Computed values

Compound  Space group  System  Functional  Remark  Result
Ni7Cu2  P-62m  (10-10) surface, 5.9 Å film  MACE-MPA-0 (machine-learned potential)  -  specific surface energy 1.83 J m⁻²
NbWS3Te  Pm  neutral Te-on-W antisite, 36-atom cell  r²SCAN-L  -  DOS within ~0.4 eV of EF 0.422 states/eV per atom
AuAgCa₂As₂  P-6m2, hexagonal  (11-20) surface plane, 6.6-Å-thick slab  HSE12s  -  calculated electronic band gap 0.60 eV
Nb₃ZrC₂N₂  P4/mmm, tetragonal  (110) surface plane, 11.1-Å-thick slab  DFT-PBEsol  doubtful  DOS within ~0.2 eV of EF 0.347 states/eV per atom
YbPb  P4/mmm  (110) surface, 7.5 Å film  DFT-HSE06  -  workfunction 3.60 eV
In₂Pd₃Sb  Cmcm, orthorhombic  (100) surface plane, 12.2-Å-thick slab  SOGGA  -  calculated electronic band gap 0.00 eV
TiZrSi₂O₈  Cm, monoclinic  Ta on the Ti site, site fraction 1/4  optB88-vdW  doubtful: the moment doesn't fit the electron count, so bands are partly filled on this k-mesh  net magnetic moment of the simulation cell (spin only) 0.797 Bohr magnetons; maximum local spin moment 0.533 Bohr magnetons
V₃N₂  R-3c, rhombohedral  (0001) surface plane, 7.1-Å-thick slab  DFT-r2SCAN  -  calculated electronic band gap 0.00 eV
Sc4RuRh2Sn  R-3m  neutral Sc vacancy (11-fold site), 32-atom cell  DFT-r2SCAN  -  average displacement of first-nearest-neighbor atoms away from the defect site -0.173 Å; maximum displacement of a host atom from its unrelaxed position 0.577 Å
NaMgAsO4  I-4  -  MVS  -  calculated widest gap in the density of states around EF 5.180 eV; calculated energy of the lowest unoccupied state relative to the highest occupied state 5.180 eV
InZn₂Mg₅  Fmmm, orthorhombic  -  N12  -  DOS within ~0.4 eV of EF 0.377 states/eV per atom
Pt₆MnMg₅  Immm, orthorhombic  neutral Pt vacancy (next to 7 Mg, 1 Mn and 4 Pt), periodic cell with 24 atoms  DFT-r2SCAN  -  DOS within ~0.4 eV of EF 0.260 states/eV per atom; near-EF spin polarization -8.40 %; net magnetic moment of the simulation cell (spin only) 9.038 Bohr magnetons; maximum local spin moment 4.226 Bohr magnetons
Sr₄Sb₂O  I4mm, tetragonal  -  DFT-HSE06  -  calculated electronic band gap 1.57 eV
BiPtBaO₆  P312, trigonal  neutral native Pt interstitial, periodic cell with 27 atoms  DFT-r2SCAN  -  DOS within ~0.4 eV of EF 0.280 states/eV per atom
Cu₃Li  Pm-3m, cubic  -  DFT-PBEsol  -  average volume per atom 11.4 Å³ per atom
HfNbIn  I4mm  (110) surface, 22.6 Å film  DFT-HSE06  doubtful: it includes the strain energy of another functional's geometry  specific surface energy 1.88 J m⁻²
Zn₂CuRu  P4/mmm, tetragonal  neutral Zn vacancy, 32-atom supercell, referenced to the pure elements  PET-MAD-S 1.6 (machine-learned potential)  -  ΔEf 2.37 eV
BiIn₂Ni₈  P4/mmm, tetragonal  Au on the Ni site (site 2 of 3), site fraction 1/32  MACE-MPA-0 (machine-learned potential)  -  substitution energy E_sub 0.17 eV
Au₁₂Ba  C2/m, monoclinic  neutral He in an interstitial position, 26-atom supercell, Au-rich conditions  DFT-r2SCAN  doubtful: it includes the strain energy of another functional's geometry  ΔEf 2.01 eV
triclinic W₂La₂O₉  -  Y on the W site (6-fold site), site fraction 1/4  r²SCAN+rVV10  doubtful: it includes the strain energy of another functional's geometry  substitution energy E_sub 4.19 eV
GaSc₄YN₆  P2/m, monoclinic  neutral N vacancy (site 4 of 4), periodic cell with 24 atoms  LAK  doubtful  calculated widest gap in the density of states around EF 0.435 eV
GaRh₂CaGe  P4/nmm, tetragonal  -  DFT-PBEsol  -  DOS within ~0.2 eV of EF 0.396 states/eV per atom; G_VRH 36.90 GPa; aggregate Young's modulus Y (VRH) 100.8 GPa; elastic stiffness c11 167.5 GPa; elastic stiffness c12 88.16 GPa; elastic stiffness c13 114.5 GPa
AlY₆Te₂  P-62m, hexagonal  (10-10) surface plane, 21.3-Å-thick slab  N12  -  DOS within ~0.2 eV of EF 1.317 states/eV per atom
Rh₃V  Pm-3m, cubic  Au on the Rh site, site fraction 1/24  DFT-PBEsol  -  substitution energy E_sub 0.75 eV
HgMg₃Te₄  P-43m, cubic  -  mBEEF  -  formation energy -0.83 eV per atom
Al₂Au₄YMg  R-3m, rhombohedral  neutral Mg vacancy, 32-atom supercell, referenced to the pure elements  PET-MAD-S 1.6 (machine-learned potential)  -  ΔEf 1.31 eV
Hf2TiNbSi8  C222  neutral Nb-on-Hf antisite, 36-atom cell, from the pure elements  optPBE-vdW  doubtful: it includes the strain energy of another functional's geometry  ΔEf -0.23 eV
Au₄Sc₃  I4/mmm, tetragonal  -  DFT-r2SCAN  doubtful: the average over energy may be far from the value at the Fermi level itself, and can even change the other way  DOS within ~0.4 eV of EF 0.661 states/eV per atom
AlSiP  P3m1  -  DFT-HSE06  -  calculated widest gap in the density of states around EF 1.766 eV; calculated energy of the lowest unoccupied state relative to the highest occupied state 1.766 eV
SnPb₂SrO  P4/mmm, tetragonal  -  optPBE-vdW  -  Debye temperature from elastic wave velocities 199.9 K
In₂Rh₃Mg  Cmmm, orthorhombic  -  PET-OMAD-S (machine-learned potential)  -  formation energy -0.50 eV per atom
Cu₄YCa₂Ge₄  C2/m, monoclinic  -  DFT-r2SCAN  -  lattice constant a 7.904 Å; unit-cell parameter b 13.84 Å; lattice constant c 4.234 Å